Computed values

crystal; symmetry; functional; result
Li8SiO6; P63cm; r2SCAN meta-GGA; "max. phonon frequency 991 cm^-1; highest zone-center longitudinal optical phonon frequency 991 cm^-1; arithmetic mean of the phonon frequencies 460 cm^-1; Debye temperature from the mean phonon frequency 883 K; largest gap in the phonon spectrum 110 cm^-1; zero-point vibrational energy 85.6 meV/atom"
potassium nonahydridorhenate; P-62m; r2SCAN meta-GGA; "max. phonon frequency 2079 cm^-1; arithmetic mean of the phonon frequencies 896 cm^-1; Debye temperature from the mean phonon frequency 1719 K; largest gap in the phonon spectrum 767 cm^-1; zero-point vibrational energy 166.6 meV/atom; constant-volume specific heat capacity at 298 K 0.485 J/g·K"
lithium orthoplumbate; Cmcm; r2SCAN meta-GGA; "max. phonon frequency 691 cm^-1; highest zone-center longitudinal optical phonon frequency 691 cm^-1; arithmetic mean of the phonon frequencies 384 cm^-1; Debye temperature from the mean phonon frequency 737 K; largest gap in the phonon spectrum 49 cm^-1; zero-point vibrational energy 71.5 meV/atom"
W3Mo; Immm; r2SCAN meta-GGA; "max. phonon frequency 268 cm^-1; arithmetic mean of the phonon frequencies 173 cm^-1; Debye temperature from the mean phonon frequency 333 K; largest gap in the phonon spectrum 0 cm^-1; zero-point vibrational energy 32.3 meV/atom; constant-volume specific heat capacity at 298 K 0.145 J/g·K"
Li2CuW2O8; P-1; r2SCAN meta-GGA; "max. phonon frequency 945 cm^-1; highest zone-center longitudinal optical phonon frequency 945 cm^-1; arithmetic mean of the phonon frequencies 392 cm^-1; Debye temperature from the mean phonon frequency 751 K; largest gap in the phonon spectrum 10 cm^-1; zero-point vibrational energy 72.8 meV/atom"
Cs2Pt3S4; Fmmm; r2SCAN+rVV10; "max. phonon frequency 392 cm^-1; arithmetic mean of the phonon frequencies 174 cm^-1; Debye temperature from the mean phonon frequency 334 K; largest gap in the phonon spectrum 67 cm^-1; zero-point vibrational energy 32.4 meV/atom; constant-volume specific heat capacity at 298 K 0.212 J/g·K"
Y3SnC; Pm-3m; r2SCAN meta-GGA; "max. phonon frequency 512 cm^-1; arithmetic mean of the phonon frequencies 194 cm^-1; Debye temperature from the mean phonon frequency 372 K; largest gap in the phonon spectrum 133 cm^-1; zero-point vibrational energy 36.0 meV/atom; constant-volume specific heat capacity at 298 K 0.285 J/g·K"
GaAl3Sb4; P-43m; r2SCAN+rVV10; "max. phonon frequency 341 cm^-1; highest zone-center longitudinal optical phonon frequency 341 cm^-1; arithmetic mean of the phonon frequencies 187 cm^-1; Debye temperature from the mean phonon frequency 358 K; largest gap in the phonon spectrum 79 cm^-1; zero-point vibrational energy 34.7 meV/atom"